Simulation summary

[r2SCAN with half a core hole] InGaZnO₄ (amorphous), mean spectrum of 8 random O atoms, defect-free, quenched sample 7, 1 eV broadening, energy scale calibrated to ZnO's measured peak (remark: not checked against measurements; a learned potential made the glass): cross-section at the top of the only O K-edge NEXAFS peak = 1.01 Mb